transition-state theory on optB88-vdW//r2SCAN+rVV10 (no better than guessing on published processes) run on bare Ru(0001) versus amorphous SiO2 with 4.1 OH per nm², initial uptake of tricarbonyl(trimethylenemethane)ruthenium after the inhibitor benzenethiol (100 Pa; a layer with a one-molecule gap in each cell wherever it stays), precursor at 10 Pa (remark: r2SCAN+rVV10 missed its lab check on sticking probabilities; first steps on ideal surfaces, not a film's selectivity; one patch of a glass that a learned potential made; the limits are for a further step that takes 1 s or no time; the reference surface relaxed to a lower form; the slab has a lower form; this approach missed its lab check on selectivity; uptake on Ru(0001) may be too high) finished: lower bound on log10 of the ratio of uptake rates, Ru(0001) to SiO2, at 250 °C = 4.7, lower bound on log10 of the ratio of uptake rates, Ru(0001) to SiO2, at 350 °C = 4.8, upper estimate of log10 of the uptake rate on Ru(0001) relative to SiO2 at 250 °C = 6.9, upper estimate of log10 of the uptake rate on Ru(0001) relative to SiO2 at 350 °C = 8.7